HSE06 on r2SCAN geometries gives an O atom (bonded to 4 In at 2.09 to 2.27 Å) in amorphous InGaZnO_x (In/Ga/Zn molar ratio 10/1/1) (defect-free, quenched sample 4) (remark: such values missed their lab check; a learned potential made the glass) a C_Q(¹⁷O) of -1.80 MHz.

HSE06 on r2SCAN geometries predicts that an O atom (bonded to 1 In and 4 Zn; 2.69 Å from the defect) at an O vacancy (charge +2; the missing O was bonded to 1 In, 1 Ga and 1 Zn; nearest metals Ga at 2.2 Å, In at 2.3 Å, Zn at 2.3 Å, Zn at 2.7 Å and Zn at 3.2 Å) in amorphous phase of InGaZnO$_{4}$ (3 K/ps quench) (remark: such values missed their lab check; a learned potential made the glass; the sign means little, as η is near 1) has a C_Q(¹⁷O) of -3.01 MHz.